SiMeCl3 adsorbed on Si(100)-(2×1), with one Cl on each dimer atom, coverage 0.85 per nm², intact by r2SCAN+rVV10 (remark: not checked against measurements) -> adsorption energy (negative if bound) -0.30 eV
SiH2(NHtBu)2 adsorbed on β-Si3N4(0001) with 6.0 OH and 6.0 NH per nm², coverage 0.67 per nm², intact by RPBE-D3//r2SCAN+rVV10 (remark: not checked against measurements; the surface is metastable, as it has a lower form) -> adsorption energy (negative if bound) -0.85 eV
atomic Cl on Mo(110) by RPBE//rev-vdW-DF2 (remark: the same calculation in rev-vdW-DF2 missed its lab check) -> adsorption energy (negative if bound) -3.83 eV, formation energy (against HCl(g) and H2(g)) -1.63 eV
PhSH adsorbed on dried amorphous SiO2, with strained, exposed Si and 1.4 free OH per nm², coverage 0.69 per nm², intact by HSE06-D3//r2SCAN+rVV10 (remark: the same calculation in r2SCAN+rVV10 missed its lab check; one small patch, and a learned potential made the glass; the surface is metastable, as it has a lower form) -> adsorption energy (negative if bound) -1.24 eV
Co<sub>2</sub>(CO)<sub>8</sub> adsorbed on hydroxylated α-Al<sub>2</sub>O<sub>3</sub>(0001) with 15.3 × 10¹⁴ bridging OH per cm², coverage 0.73 per nm², intact by rev-vdW-DF2//r2SCAN+rVV10 (remark: not checked against measurements) -> adsorption energy (negative if bound) -0.49 eV
SiMe3Cl adsorbed on Ru(0001), with a quarter layer of O in hcp hollows (2×2), coverage 0.99 per nm², intact by r2SCAN+rVV10 (remark: not checked against measurements; at best metastable, as a reacted form is lower in r2SCAN+rVV10) -> adsorption energy (negative if bound) -1.00 eV
Pt(MeCp)Me3 adsorbed on fluorinated wurtzite ZnO(10-10), with 11.9 F per nm², coverage 0.75 per nm², intact by r2SCAN+rVV10 (remark: not checked against measurements; the surface is metastable, as it has a lower form; a bond of the surface opens) -> adsorption energy (negative if bound) -1.03 eV
BF<sub>3</sub> adsorbed on the bare a-InGaZnO<sub>4</sub> surface (a = amorphous), coverage 0.86 per nm², intact by RPBE-D3//r2SCAN+rVV10 (remark: not checked against measurements; one small patch, and a learned potential made the glass) -> adsorption energy (negative if bound) -1.34 eV
EtOH adsorbed on hydroxylated anatase TiO2(001), with 4.7 terminal OH per nm², coverage 0.78 per nm², intact by rev-vdW-DF2//r2SCAN+rVV10 (remark: not checked against measurements; the real surface's reconstruction is left out) -> adsorption energy (negative if bound) -0.69 eV
SiMe4 adsorbed on bare W(110), coverage 0.88 per nm², intact by r2SCAN+rVV10 (remark: this method missed its lab check) -> adsorption energy (negative if bound) -0.55 eV
Al(CH3CH(CH2)CH3)2(CH3CH(CH3)O) adsorbed on Al-terminated Al3Ti(110) by r2SCAN+rVV10//rev-vdW-DF2 (remark: the same calculation in rev-vdW-DF2 missed its lab check; some starts fell apart, so it may be short-lived) -> adsorption energy (negative if bound) -2.08 eV, formation energy (against Al(s), CH4(g), H2O(g) and H2(g)) 5.28 eV
SF6 adsorbed on Si0.5Ge0.5(100)-(2×1), with one H on each dimer atom, coverage 0.82 per nm², intact by rev-vdW-DF2//r2SCAN+rVV10 (remark: not checked against measurements; one random arrangement of the alloy; at best metastable, as a reacted form is lower in r2SCAN+rVV10) -> adsorption energy (negative if bound) -0.20 eV